formula, space group, theory, result
Cs2NaTlAs2, #72, r²SCAN+rVV10, electron density-of-states effective mass 2.6 m0; CB effective density of states at 300 K 1.1e+20 cm^-3; energy separation to the next conduction band 0.00 eV; hole mass 0.77 m0; valence-band density-of-states effective mass 0.96 m0; effective valence band density of states (300 K) 2.3e+19 cm^-3
SrNb8O14, #55, r2SCAN meta-GGA, electron density-of-states effective mass 2.7 m0; CB effective density of states at 300 K 1.1e+20 cm^-3; energy separation to the next conduction band 0.00 eV; hole mass 4.4 m0; valence-band density-of-states effective mass 8.5 m0; effective valence band density of states (300 K) 6.2e+20 cm^-3
C13H13NOS, Pc, r²SCAN+rVV10, electron density-of-states effective mass 2.8 m0; CB effective density of states at 300 K 1.2e+20 cm^-3; energy separation to the next conduction band 0.06 eV; hole mass 8.2 m0; valence-band density-of-states effective mass 7.3 m0; effective valence band density of states (300 K) 5e+20 cm^-3
Nb2Pt3S8, #55, r2SCAN meta-GGA, electron density-of-states effective mass 1.2 m0; CB effective density of states at 300 K 3.4e+19 cm^-3; energy separation to the next conduction band 0.00 eV; hole mass 1.3 m0; valence-band density-of-states effective mass 2.0 m0; effective valence band density of states (300 K) 7.3e+19 cm^-3
Sr2GdCu2NbO8, I4/mcm, r2SCAN meta-GGA, electron density-of-states effective mass 1.7 m0; CB effective density of states at 300 K 5.8e+19 cm^-3; energy difference from the first conduction band to the next with the same spin 0.02 eV; hole mass 0.65 m0; valence-band density-of-states effective mass 3.2 m0; effective valence band density of states (300 K) 1.5e+20 cm^-3
Na3EuF6, #148, r2SCAN meta-GGA, electron density-of-states effective mass 27 m0; CB effective density of states at 300 K 3.5e+21 cm^-3; energy difference from the first conduction band to the next with the same spin 4.43 eV; opposite-spin CB edge relative to the overall CB minimum 3.73 eV; valence-band density-of-states effective mass 31 m0; effective valence band density of states (300 K) 4.4e+21 cm^-3
Cs2LiYF6, #225, r2SCAN meta-GGA, electron density-of-states effective mass 0.48 m0; CB effective density of states at 300 K 8.3e+18 cm^-3; energy separation to the next conduction band 0.15 eV; hole mass 7.4 m0; valence-band density-of-states effective mass 26 m0; effective valence band density of states (300 K) 3.3e+21 cm^-3
Rb3Pb2Br5Cl2, #139, r²SCAN+rVV10, electron density-of-states effective mass 1.0 m0; CB effective density of states at 300 K 2.6e+19 cm^-3; energy separation to the next conduction band 0.00 eV; hole mass 0.32 m0; valence-band density-of-states effective mass 0.73 m0; effective valence band density of states (300 K) 1.6e+19 cm^-3
cobalt(II) orthovanadate, #36, r²SCAN+U, electron density-of-states effective mass 4.9 m0; CB effective density of states at 300 K 2.7e+20 cm^-3; energy difference from the first conduction band to the next with the same spin 0.00 eV; opposite-spin CB edge relative to the overall CB minimum 0.07 eV; hole mass 3.1 m0; valence-band density-of-states effective mass 2.1 m0
Rb3YbV2O8, #164, r2SCAN meta-GGA, electron density-of-states effective mass 11 m0; CB effective density of states at 300 K 8.7e+20 cm^-3; energy difference from the first conduction band to the next with the same spin 2.50 eV; opposite-spin CB edge relative to the overall CB minimum 2.50 eV; hole mass 14 m0; valence-band density-of-states effective mass 13 m0
RbSrInCl6, #163, r²SCAN+rVV10, electron density-of-states effective mass 0.93 m0; CB effective density of states at 300 K 2.3e+19 cm^-3; energy separation to the next conduction band 0.11 eV; hole mass 16 m0; valence-band density-of-states effective mass 24 m0; effective valence band density of states (300 K) 2.9e+21 cm^-3
lanthanum aluminum oxide, #140, r2SCAN meta-GGA, electron density-of-states effective mass 0.58 m0; CB effective density of states at 300 K 1.1e+19 cm^-3; energy separation to the next conduction band 0.44 eV; hole mass 1.7 m0; valence-band density-of-states effective mass 2.6 m0; effective valence band density of states (300 K) 1e+20 cm^-3